{"formula": "Sc3Pt2Zn3", "sg": "P-62m", "xc": "r2SCAN meta-GGA", "real part of the dielectric function at 633 nm": -4.0, "imaginary part of the dielectric function at 633 nm": 16}
{"formula": "RhIr5", "sg": "P4/mmm", "xc": "r2SCAN meta-GGA", "calculated SOC-corrected band gap [eV]": 0.00}